Compound; System; Functional; Remark; Shortest S-Rh contact [Å]; Sulfur solute charge by Bader partitioning [e]; Normal expansion relative to the clean grain boundary [Å]
sulfur at a Σ5 (001) twist grain boundary in face-centered cubic rhodium; occupying Rh lattice sites, 2.77 solutes per nm²; DFT-r2SCAN; the solute changed the boundary's structure; 2.20; -0.29; 0.00